| formula | symmetry | functional | bulk modulus [GPa] |
|---|---|---|---|
| SnSi5 | P3m1 | PET-OMat-S (machine-learned potential) | 74 |
| BeK2SiTeSe3 | P1 | PET-MAD-S 1.6 (machine-learned potential) | 30 |
| Co2Cu3Pt3 | Pm | EAM (force field) | 182 |
| CAtN | R3m | DFT (LDA) | 21 |